Computed values

ωB97M-V with measured sublimation enthalpies and rev-vdW-DF2's formation energy of the solid run on reaction NbCl5(g) + 11/2 Si2Cl6(g) + H2(g) → NbSi2(s) + 9 SiCl4(g) + 2 HCl(g) (remark: this method missed its lab check) finished: ΔH_rxn(298 K) = -2.91 eV
CCSD(T) with measured sublimation enthalpies and rev-vdW-DF2's formation energy of the solid run on reaction 3 MoO2Br2(g) + 5 Si2Cl6(g) + 15 H2(g) → Mo3Si(s) + 3 SiBr2(g) + 6 SiO(g) + 30 HCl(g) finished: ΔH_rxn(298 K) = 27.51 eV
CCSD(T) with measured sublimation enthalpies and rev-vdW-DF2's formation energy of the solid run on the reaction TiBr4(g) + 5/2 [AlCl3]2(g) + 7/2 H2(g) → TiAl(s) + 4 AlBrCl2(g) + 7 HCl(g) finished: ΔH_rxn(298 K) = 9.96 eV
ωB97M(2) with measured sublimation enthalpies run on reaction 1/2 [CoCl2]2(g) + HCHO(g) → Co(s) + CO(g) + 2 HCl(g) (remark: the same calculation in ωB97M-V missed its lab check) finished: ΔH_rxn(298 K) = -0.16 eV
ωB97M(2) with measured sublimation enthalpies and rev-vdW-DF2's formation energy of the solid run on reaction RhH(PF3)4(g) + AlCl3(g) + H2(g) → RhAl(s) + 4 PF3(g) + 3 HCl(g) (remark: the same calculation in ωB97M-V missed its lab check) finished: ΔH_rxn(298 K) = 3.10 eV
ωB97M-V with measured sublimation enthalpies and rev-vdW-DF2's formation energy of the solid run on the reaction Ni(tmeda)Cl2(g) + 8 SiH2Cl2(g) → NiSi2(s) + tmeda(g) + 6 SiHCl3(g) + 5 H2(g), tmeda: tetramethylethylenediamine (remark: this method missed its lab check) finished: ΔH_rxn(298 K) = -2.04 eV
CCSD(T) with measured sublimation enthalpies and rev-vdW-DF2's formation energy of the solid run on reaction Mo(N(CH3)2)4(g) + 4 SiH2I2(g) → MoSi2(s) + 2 SiI4(g) + 4 CH3NCH2(g) + 6 H2(g) finished: ΔH_rxn(298 K) = 0.03 eV
ωB97M-V with measured sublimation enthalpies and rev-vdW-DF2's formation energy of the solid run on reaction 2 [Al(N(CH3)2)3]2(g) + TiI4(g) → TiAl2(s) + 2 Al(N(CH3)2)I2(g) + 10 CH3NCH2(g) + 5 H2(g) (remark: this method missed its lab check) finished: ΔH_rxn(298 K) = 16.10 eV
ωB97M-V with measured sublimation enthalpies run on the reaction RhCl(PF3)2(g) + 1/4 CH3OH(g) + 1/8 O2(g) → Rh(s) + 2 PF3(g) + 1/4 CO2(g) + HCl(g) (remark: this method missed its lab check) finished: ΔH_rxn(298 K) = -1.11 eV
ωB97M-V with measured sublimation enthalpies and rev-vdW-DF2's formation energy of the solid run on reaction 2 TaBr5(g) + 13/3 [Al(CH3)2Cl]2(g) → Ta2Al(s) + 13/3 Al(CH3)Cl2(g) + 10/3 AlBr3(g) + 13 CH3(g) (remark: this method missed its lab check) finished: ΔH_rxn(298 K) = 24.52 eV
CCSD(T) with measured sublimation enthalpies run on reaction Ir(MeCp)(chd)(g) + 6 N2H4(g) → Ir(s) + 12 HCN(g) + 27/2 H2(g), chd: 1,3-cyclohexadiene finished: ΔH_rxn(298 K) = 8.17 eV
CCSD(T) with measured sublimation enthalpies run on the reaction Mo(CH2CHCH2)Cp(CO)2(g) + 3 CH3CH2OH(g) → Mo(s) + 8/3 CH3CHCH2(g) + 3 CH3CHO(g) + 2 CO(g) finished: ΔH_rxn(298 K) = 1.83 eV
ωB97M-V with measured sublimation enthalpies and rev-vdW-DF2's formation energy of the solid run on reaction 2 Ru(acac)3(g) + 12 SiH2Cl2(g) → Ru2Si3(s) + 9 SiCl2(g) + 9 C2H2(g) + 12 CO(g) + 21 H2(g) + 6 HCl(g), acac: acetylacetonate (remark: this method missed its lab check) finished: ΔH_rxn(298 K) = 45.26 eV
ωB97M(2) with measured sublimation enthalpies and rev-vdW-DF2's formation energy of the solid run on reaction 4/3 AlH3(N(CH3)3)(g) + IrCl(CO)3(g) → IrAl(s) + 1/3 AlCl3(g) + 4/3 N(CH3)3(g) + 3 CO(g) + 2 H2(g) (remark: the same calculation in ωB97M-V missed its lab check) finished: ΔH_rxn(298 K) = -0.85 eV
ωB97M-V with measured sublimation enthalpies run on reaction Ru(C2H5)Cp(CO)2(g) + 7 HCOOH(g) → Ru(s) + 16 CO(g) + 12 H2(g) (remark: this method missed its lab check) finished: ΔH_rxn(298 K) = 11.67 eV
ωB97M-V with measured sublimation enthalpies and rev-vdW-DF2's formation energy of the solid run on reaction Co(iPr-dad)2(g) + 37/2 AlH(CH3)2(g) → CoAl(s) + 35/2 AlH2(CH3)(g) + 21/2 CH3CCH(g) + 4 HCN(g) + 14 H2(g), iPr-dad: 1,4-diisopropyl-1,4-diazabutadiene (remark: this method missed its lab check) finished: ΔH_rxn(298 K) = 37.41 eV
CCSD(T) with measured sublimation enthalpies and rev-vdW-DF2's formation energy of the solid run on the reaction Ru(C6H6)(chd)(g) + 1/2 Si2H6(g) → RuSi(s) + 2 C6H6(g) + 5/2 H2(g), chd: 1,3-cyclohexadiene finished: ΔH_rxn(298 K) = -2.39 eV
ωB97M-V with measured sublimation enthalpies run on reaction Al(CH3)3(g) + 1/3 [CuCl]3(g) → Cu(s) + Al(CH3)2Cl(g) + CH3(g) (remark: this method missed its lab check) finished: ΔH_rxn(298 K) = 0.48 eV
CCSD(T) with measured sublimation enthalpies and rev-vdW-DF2's formation energy of the solid run on TaSi2(s) formation via TaF5(g) + 13/2 SiH3Cl(g) → TaSi2(s) + 5/4 SiF4(g) + 13/4 SiH2Cl2(g) + 13/2 H2(g) finished: ΔH_rxn(298 K) = -3.96 eV
ωB97M(2) with measured sublimation enthalpies and rev-vdW-DF2's formation energy of the solid run on reaction Pt(CH2CHCH2)2(g) + SiH3CH3(g) → PtSi(s) + CH3CHCH2(g) + C2H4(g) + C2H2(g) + 2 H2(g) (remark: the same calculation in ωB97M-V missed its lab check) finished: ΔH_rxn(298 K) = 0.11 eV
ωB97M(2) with measured sublimation enthalpies and rev-vdW-DF2's formation energy of the solid run on reaction CoH(PF3)4(g) + 1/2 Si2H6(g) → CoSi(s) + 4 PF3(g) + 2 H2(g) (remark: the same calculation in ωB97M-V missed its lab check) finished: ΔH_rxn(298 K) = 2.58 eV
ωB97M-V with measured sublimation enthalpies and rev-vdW-DF2's formation energy of the solid run on the reaction Ti(CH3CH(CH3)O)4(g) + 2 SiH3N(CH3)2(g) → TiSi2(s) + 4 CH3C(CH3)O(g) + 2 CH3NCH2(g) + 6 H2(g) (remark: this method missed its lab check) finished: ΔH_rxn(298 K) = 6.87 eV
CCSD(T) with measured sublimation enthalpies and rev-vdW-DF2's formation energy of the solid run on the reaction 3 Rh(Me-amd)(CO)2(g) + 4 SiH3CH3(g) → Rh3Si4(s) + 3 HMe-amd(g) + 2 C2H4(g) + 6 CO(g) + 13/2 H2(g), HMe-amd: N,N'-dimethylacetamidine, Me-amd: N,N'-dimethylacetamidinate finished: ΔH_rxn(298 K) = -1.95 eV
ωB97M(2) with measured sublimation enthalpies and rev-vdW-DF2's formation energy of the solid run on reaction WO2Cl2(g) + 5 SiH3N(CH3)2(g) → WSi2(s) + 5 CH3NCH2(g) + SiCl2(g) + 2 SiO(g) + 10 H2(g) (remark: the same calculation in ωB97M-V missed its lab check) finished: ΔH_rxn(298 K) = 8.95 eV